Calculated properties

We ran LDA on Ni3P2 [P-4m2] (+3% uniaxial strain along [100]) and found that its density of states within about 0.2 eV of the Fermi level is 0.742 states/eV per atom.
We ran LDA on Na2IrF6 [P-31m] and found that its density of states within about 0.2 eV of the Fermi level is 0.840 states/eV per atom, its spin polarisation near the Fermi level is -87.25 % and its largest spin moment on one atom is 0.582 μB.
We ran r²SCAN on AgAl2Cu2Rh3 [No. 47] (uniaxial strain ε = +1.6% along [010]) and found that its density of states within about 0.2 eV of the Fermi level is 0.359 states/eV per atom, its energy relative to the unstrained cell is 2.450 meV/atom and its uniaxial stress, positive in tension is 3.635 GPa.
We ran r²SCAN on MnAl2Ge [P63/mmc] and found that its density of states within about 0.2 eV of the Fermi level is 0.455 states/eV per atom.
When Ge4NiZr [No. 123] ((001) plane strained biaxially by +2%, remaining dimensions unchanged) is calculated with r²SCAN, the density of states within about 0.2 eV of the Fermi level is 0.431 states/eV per atom, the energy relative to the unstrained cell is 9.075 meV/atom and the mean in-plane stress, positive in tension is 4.143 GPa.
When HgPb3S4 [No. 123] is calculated with LDA (VWN), the density of states within about 0.2 eV of the Fermi level is 0.097 states/eV per atom.
We ran MS-B86bl on BaMoF6 [R-3] (+3.38% shear strain between [11-20] and [0001]) (remark: doubtful: the average over energy may be far from the value at the Fermi level itself, and can even change the other way) and found that its density of states within about 0.2 eV of the Fermi level is 1.000 states/eV per atom.
We ran r²SCAN+rVV10 on Hf3Ni2Pd [No. 123] and found that its density of states within about 0.2 eV of the Fermi level is 0.859 states/eV per atom.